Simulation summary

| Crystal | Space group | System | Functional | Remark | Result |
|---|---|---|---|---|---|
| MoP | P-6m2 | freestanding 3.02-nm-thick (0001)-oriented thin film, thickness 19 atomic layers, two Mo-terminated surfaces, plus an ordered top-side F adlayer, areal density 5.5 at./nm², T = 300 K, I ∥ [11-20], resolved by atomic-sphere weights | DFT (r2SCAN) | - | G_layer/G_total (ballistic, layer 18 from the top, P) 0.3 %; G_layer/G_total (ballistic, layer 19 from the top, Mo) 10.7 % |
| OsSi | Pm-3m | free-standing 1.25 nm thick (110) film, 6 atomic layers, 300 K, current along [001], by projection on atomic spheres | DFT (r2SCAN) | - | relative contribution of atomic layer 1 from the top (osmium and silicon) to the ballistic conductance 26.6 %; relative contribution of atomic layer 2 from the top (osmium and silicon) to the ballistic conductance 12.1 %; relative contribution of atomic layer 3 from the top (osmium and silicon) to the ballistic conductance 11.3 % |
| CoSi | P2_13 | freestanding 1.1-nm-thick (100)-oriented thin film, 20-atomic-layer slab, both sides Co/Si-terminated and cleaved 0.87 Å above the next Co/Si plane, top side covered by an ordered N overlayer (5.2 atoms nm⁻²), at 300 K, current parallel to the more conductive in-plane <100> axis, atomic-sphere projection | DFT (r2SCAN) | magnetic here, unlike the bulk, perhaps spuriously; functionals differ widely on its moments; the adsorbed layer is unstable against desorbing as molecules | ballistic conductance fraction on the N adatoms 3.3 %; G_layer/G_total (ballistic, layer 1 from the top, Co) 7.0 %; G_layer/G_total (ballistic, layer 2 from the top, Si) 0.8 %; G_layer/G_total (ballistic, layer 3 from the top, Si) 0.6 %; G_layer/G_total (ballistic, layer 4 from the top, Co) 11.0 %; G_layer/G_total (ballistic, layer 5 from the top, Co) 5.8 % |
| Al3Hf | I4/mmm | freestanding 1.16-nm-thick (101)-oriented thin film, D0₂₂ structure, 13 atomic layers, Al-terminated on both faces with the cut 0.90 Å above the next Al layer, 300 K, current along [010], projected on atomic spheres | DFT (r2SCAN) | partly reconstructed from the ideal cut | G_layer/G_total (ballistic, layer 7 from the top, Hf) 21.9 % |